rev-vdW-DF2 gives the (001) surface of LaIr4B4 in P42/n (4.0 Å film) a work function of 4.80 eV.

DFT (PBEsol) gives the BaZnO2(010) surface in Pna21, #33 (thickness t = 11.0 Å) an ionization potential of 3.77 eV.

MACE-MPA-0 (machine-learned potential) gives Ti5RuFe4 in P4/mmm, #123 a shear modulus (Hill average) of 102.7 GPa, a Young's modulus (Hill average) of 259.8 GPa, an elastic constant C11 of 359.1 GPa, an elastic constant C12 of 86.35 GPa, an elastic constant C13 of 100.6 GPa and an elastic constant C33 of 366.3 GPa.

r2SCAN+SOC predicts that the Pd2B(110) surface in Pnnm, #58 (thickness t = 10.4 Å) (remark: doubtful: it includes the strain energy of another functional's geometry) has a surface energy of 1.45 J/m².

r2SCAN meta-GGA gives the Ru3Co2Cu(010) surface in Amm2, #38 (thickness t = 6.6 Å) (remark: doubtful) a work function of 4.45 eV.

HSE06 hybrid DFT predicts that a v_Ni (q = 0) center in Hf2ZrNi4Si4 in C2/m, #12 (33-atom simulation cell) has a density of states within about 0.4 eV of the Fermi level of 0.259 states/eV per atom.

DFT (PBEsol) gives the Ti5Zn2Al(100) surface in I4/mmm, #139 (thickness t = 9.9 Å) a surface energy of 1.97 J/m².

HSE06 hybrid DFT predicts that ZrCu2Ga in P63/mmc, #194 has a density of states within about 0.2 eV of the Fermi level of 0.321 states/eV per atom.

DFT (PBEsol) gives BeCd3S2Te2 in R3m, #160 a volume of 26.2 Å³ per atom.

HSE06 hybrid DFT predicts that the CuIn3(110) surface in P21/m, #11 (thickness t = 3.5 Å) has a work function of 4.01 eV.

r2SCAN meta-GGA predicts that the SrCaAg(001) surface in C2/m, #12 (thickness t = 21.7 Å) has a mean distance to the nearest neighbour of 3.116 Å, a distance between the film's outermost nuclei of 20.71 Å and a shortest distance between two atoms of 2.918 Å.

GW (G₀W₀@PBEsol) gives a Pb_Sn center in MgSnP2O8 in C2/m, #12 (1-in-4 replacement) a calculated widest gap near the Fermi level of 3.836 eV and a calculated gap between filled and empty levels of 3.836 eV.

HSE06 hybrid DFT predicts that the PtCu2(001) surface in I41/amd, #141 (thickness t = 11.1 Å) has a density of states within about 0.2 eV of the Fermi level of 0.300 states/eV per atom.

r2SCAN meta-GGA predicts that ZrCoSi2 in Immm, #71 has a lattice constant a of 3.859 Å, a lattice constant b of 8.101 Å and a lattice constant c of 14.89 Å.

PET-OMat-S (machine-learned potential) gives Si substituting for P (site 4 of 8) in In3GaP4 in R3m (1 in 24) a substitution energy of 1.64 eV.

MS-B86bl gives a Cl_C center in Hf6CN in P-31c, #163 (25% Cl doping) a density of states within about 0.4 eV of the Fermi level of 0.621 states/eV per atom.

r2SCAN meta-GGA gives a v_Nb (q = 0) center in NbCuIn2 in P4/mmm, #123 (32-atom simulation cell) a density of states within about 0.4 eV of the Fermi level of 0.320 states/eV per atom.

PET-OMat-S (machine-learned potential) predicts that Ti6Fe2Co3Ir in I4mm, #107 has a volume of 13.5 Å³ per atom.

HSE06 hybrid DFT predicts that an Y_La center (4-fold site) in La5Ru2Sn in Fmmm, #69 (1-in-20 replacement) has a density of states within about 0.4 eV of the Fermi level of 0.746 states/eV per atom.

DFT (PBEsol) predicts that the Rb2NaRhF6(110) surface in Fm-3m, #225 (thickness t = 6.0 Å) has an electron affinity of 2.99 eV.

HSE06 hybrid DFT gives a v_Ta (q = 0) center (site 1 of 2) in Ta2MoSe4Te2 in P3m1, #156 (36-atom supercell, elemental reference states) (remark: doubtful: it includes the strain energy of another functional's geometry) a defect formation energy of 4.49 eV.

rev-vdW-DF2 predicts that a Te_Zn (q = 0) center in CdZnSeTe in I212121, #24 (32-atom supercell, elemental reference states) (remark: doubtful: it includes the strain energy of another functional's geometry) has a defect formation energy of 2.67 eV.

HSE06 hybrid DFT predicts that the Mg2Sc6N(111) surface in Fm-3m, #225 (thickness t = 20.9 Å) (remark: doubtful: it includes the strain energy of another functional's geometry) has a surface energy of 1.25 J/m².

HSE06 hybrid DFT gives Sn substituting for Mg in Ba3MgO in Pm-3m (1 in 8) (remark: doubtful: it includes the strain energy of another functional's geometry) a substitution energy of -2.15 eV.

DFT (PBEsol) gives a (010) slab of Hf4O (t ≈ 14 Å, outermost Hf atoms replaced with Ti) a mean distance to the nearest neighbour of 2.189 Å, a height between the outermost atoms of 12.23 Å and a distance from a replaced site to the nearest atom of the rest of the film of 2.027 Å.

HSE06 hybrid DFT gives a Bi_Te center (site 2 of 3) in a sheet of Mo2STe3 (1-in-18 replacement) (remark: doubtful) a work function of 5.31 eV.

r2SCAN+rVV10 gives Mn substituting for Ru in Mg2RuH4 in Cmcm (1 in 8) a calculated widest gap near the Fermi level of 0.981 eV and a calculated gap between filled and empty levels of 0.981 eV.

r2SCAN meta-GGA predicts that ScTiCu4Al2 in P4/mmm, #123 has a lattice constant a of 4.301 Å and a lattice constant c of 6.033 Å.

DFT (PBEsol) gives FeRh2Pt in I-4m2, #119 an energy of formation of -0.08 eV per atom.

r2SCAN+rVV10 predicts that a Te_i (q = 0) center in MnTe2S6 in C2/m, #12 (27-atom simulation cell) has a largest shift of a host atom of 0.966 Å.

DFT (PBEsol) predicts that Hf3GaO in Cmcm has a density of states within about 0.4 eV of the Fermi level of 0.509 states/eV per atom.

optB88-vdW predicts that a 2D form of Hf3S2SeTe3 in R3, #146 (layer count 4) (remark: doubtful) has a work function of 4.81 eV.